Calculated properties

RPBE on rescaled r2SCAN geometries predicts that the C_i–S_Cu defect pair in copper [Fm3̄m] (supercell size: 108 sites) (remark: not checked against measurements; only an order of magnitude, with no vibrational entropy) has a log₁₀ K_pair at 100 °C (dilute-limit equilibrium ratio of pair concentration to the product of isolated-solute concentrations, all per host atom) of 2.4 and a log₁₀ K_pair at 400 °C (dilute-limit equilibrium ratio of pair concentration to the product of isolated-solute concentrations, all per host atom) of 1.7.